ωB97M-V/C-PCM//B3LYP-D4 gives the splitting of the Si–Si bond of the Si model cluster Si(SiH$_{3}$)$_{2}$(OH)-SiH$_{3}$ by HF acting with HCl under aqueous conditions (3 additional explicit water molecules, 1 M preassociated etchant, associative pathway) (remark: this method missed its lab check; the change with temperature is unreliable) a lg(k/s⁻¹) per bond from Eyring theory at 80 °C and c(preassociated etchant) = 1 mol/L of -7.8.